DFT results

compound & space group & case & method & remark & electron affinity [eV] \\
\hline
LiCdPSe$_4$(100) surface & I$\bar{4}$, tetragonal & 6.2-Å-thick slab & DFT-LDA & - & 3.90 \\
NaAgC$_2$(110) surface & P4/mmm, tetragonal & 10.5-Å-thick slab & PBEsol+D3 & - & 3.71 \\
SrO$_2$(100) surface & Cmcm, orthorhombic & 12.9-Å-thick slab & DFT (r2SCAN) & - & 1.33 \\
PbSn$_2$Te$_3$(100) surface & Immm, orthorhombic & 9.0-Å-thick slab & HSEsol+SOC & - & 4.02 \\
MgCN$_2$(110) surface & I$\bar{4}$2d, tetragonal & 15.8-Å-thick slab & MS1 & doubtful: the cells may differ in a second way, such as a distortion that only some of them made, so their differences needn't come from the stated change & 1.88 \\
CsKS(100) surface & P4/nmm, tetragonal & 10.1-Å-thick slab & MVS & - & 0.37 \\
cubic Cs$_2$NaAlF$_6$(110) surface & - & 9.1-Å-thick slab & DFT (r2SCAN) & - & 1.30 \\
Sr$_2$In$_2$O$_5$(100) surface & C2/m, monoclinic & 9.6-Å-thick slab & HSEsol & - & 2.20 \\
CaZnPH(11$\bar{2}$0) surface & R$\bar{3}$m, rhombohedral & 4.0-Å-thick slab & DFT (r2SCAN) & - & 2.38 \\
ScSe2 & - & sheet & HISS & - & 4.05 \\
In$_4$GaAs$_4$Sb(010) surface & Imm2, orthorhombic & 8.6-Å-thick slab & AM05 & - & 3.79 \\
RhSbS3 & - & sheet & HISS & - & 4.49 \\
LaAt$_3$ & Cmcm, orthorhombic & sheet, 1-layer & r2SCAN+D3(BJ) & - & 3.56 \\
K$_2$PdS$_2$(010) surface & Cmc2$_1$, orthorhombic & 17.2-Å-thick slab & DFT (r2SCAN) & - & 2.84 \\
Rb$_2$TlBr$_3$(100) surface & Immm, orthorhombic & 9.5-Å-thick slab & DFT (r2SCAN) & - & 1.24 \\
LaPTe(010) surface & Pnma, orthorhombic & 4.0-Å-thick slab & optPBE-vdW & - & 4.65 \\
SrNiTeO$_6$(11$\bar{2}$0) surface & P312, trigonal & 10.0-Å-thick slab & DFT (r2SCAN) & doubtful: the cells may be in different spin or electronic states, so their differences needn't come from the stated change & 5.85 \\
VO$_2$(100) surface & P$\bar{1}$, triclinic & 9.2-Å-thick slab & HSEsol & doubtful: this k-mesh is coarse for a metal & 6.20 \\
beta-PbO$_2$(110) surface & - & 14.1-Å-thick slab & DFT (r2SCAN) & - & 7.57 \\
Li$_2$HgSiSe$_4$(100) surface & I$\bar{4}$2m, tetragonal & 14.3-Å-thick slab & r2SCAN+rVV10 & - & 4.15 \\
scheelite-type LiBiF$_4$(101) surface & - & 14.3-Å-thick slab & DFT (r2SCAN) & - & 1.55 \\
Sc2InN3 & Cmcm & (001) surface, 6.8 Å film & DFT (PBEsol) & - & 2.66 \\
InAl2Sb3 & Imm2 & (010) surface, 20.0 Å film & DFT (PBEsol) & - & 4.20 \\
CrAsSe & P213 & (001) surface, 9.0 Å film & DFT (r2SCAN) & - & 4.84 \\
(100)-oriented Cs2PdI2Cl4 surface & I4/mmm & 12.1 Å thick film & DFT (r2SCAN) & - & 5.65 \\
Ag$_2$GeS$_3$(010) surface & Cc, monoclinic & 6.0-Å-thick slab & DFT (r2SCAN) & - & 4.57 \\
TiS$_2$ & C2/m, monoclinic & sheet, 1-layer & DFT (r2SCAN) & - & 5.77 \\
ordered Ga$_{0.4}$Al$_{0.6}$P(11$\bar{2}$0) surface & R3m, rhombohedral & 7.7-Å-thick slab & HSEsol & - & 4.14 \\
LaCuO$_3$(010) surface & Pbcm, orthorhombic & 6.3-Å-thick slab & r2SCAN+D3(BJ) & - & 3.94 \\
SrCeN$_2$(11$\bar{2}$0) surface & R$\bar{3}$m, rhombohedral & 10.8-Å-thick slab & DFT (r2SCAN) & - & 1.33 \\
CaHgO2 & P63/mmc & (11-20) surface, 8.9 Å film & r2SCAN+D3(BJ)-ATM & - & 2.24 \\
fluorite-type UN$_2$(111) surface & - & 18.1-Å-thick slab & rSCAN & - & 4.76 \\